At the r2SCAN+rVV10 level, a neutral Pb vacancy (site 1 of 4) in Pb7Se6Te in R-3m (42-atom cell, from the pure elements) shows a defect formation enthalpy ΔH_f of 2.37 eV. At the r2SCAN+SOC level, a Hf substitutional on Ta in Ta-Nb-Ru compound Ta₂Nb₂Ru in I4/mmm (1-in-10 replacement) (remark: doubtful: it includes the strain energy of another functional's geometry) shows a ΔE_sub of -0.19 eV. According to r²SCAN, a Hf substitutional on Sr in SrSnO₃ (strontium tin oxide) in Imma (1-in-8 replacement) (remark: doubtful) has a ΔE_sub of 2.65 eV. At the PBEsol level, La₂Co₂B₃C in P1 shows a formation energy referenced to the Cc phases of LaCoC₂ and LaCoB₂ of 2.821 meV atom⁻¹.